Simulation summary

At the WC level, Bi substituting for Se (next to 1 Ge and 1 Si) in SnGe2SiSe8 [P-4] (1 in 16) shows a computed widest gap near the Fermi level of 0.622 eV and a computed gap between filled and empty levels of 0.000 eV. At the DD-PBE0 level, α-divanadium pentoxide shows a computed widest gap near the Fermi level of 3.247 eV and a computed gap between filled and empty levels of 3.247 eV. In the lab, it shows a band gap of 2.4 eV. According to HSE06 hybrid DFT, Ga₅Al₂As₇ [Imm2, no. 44] has a computed widest gap near the Fermi level of 1.720 eV and a computed gap between filled and empty levels of 1.720 eV. At the HSE06 hybrid DFT level, Hg₂Zn₄STe₅ [P1, no. 1] shows a computed widest gap near the Fermi level of 1.070 eV and a computed gap between filled and empty levels of 1.070 eV. According to DFT-LDA, Mo₆S₇Br [P1, no. 1] (middle pair) has a computed widest gap near the Fermi level of 0.711 eV and a computed gap between filled and empty levels of 0.000 eV. According to DFT (PBEsol), In5Al3P5As3 [P3m1] has a computed widest gap near the Fermi level of 0.641 eV and a computed gap between filled and empty levels of 0.641 eV. At the HSE06 hybrid DFT level, calcium on the magnesium site (site 2 of 2) in ordered Mg₀.₇₅Cd₀.₂₅O [Pmn2₁, no. 31] (substitution level 1/12) shows a computed widest gap near the Fermi level of 3.654 eV and a computed gap between filled and empty levels of 3.654 eV. According to DFT (PBEsol), ordered In₀.₂₅Ga₀.₂₅Al₀.₅N [I-42m, no. 121] has a computed widest gap near the Fermi level of 1.882 eV and a computed gap between filled and empty levels of 1.882 eV. According to HSE06+D3(BJ), ordered Hf₀.₂₅Zr₀.₅Ti₀.₂₅Se₂ [P3m1, no. 156] has a computed widest gap near the Fermi level of 0.339 eV and a computed gap between filled and empty levels of 0.339 eV. At the HSE03 level, antimony on the selenium site in Ni₃Se₄O₁₀Cl₂ [C2/m, no. 12] (substitution level 1/8) (remark: not the ground state) shows a computed widest gap near the Fermi level of 2.599 eV, a computed gap between filled and empty levels of 1.287 eV, a net spin moment of the cell of 11 μB and a largest spin moment on one atom of 1.744 μB. According to TM, a neutral vanadium-on-tellurium antisite in Cu₃VS₂Te₂ [Cmm2, no. 35] (supercell size: 32 atoms) has a computed widest gap near the Fermi level of 0.356 eV and a computed gap between filled and empty levels of 0.356 eV. At the HSE06 hybrid DFT level, In substituting for Ge in Sn3GeSe4 [Pm] (1 in 4) shows a computed widest gap near the Fermi level of 0.730 eV and a computed gap between filled and empty levels of 0.000 eV.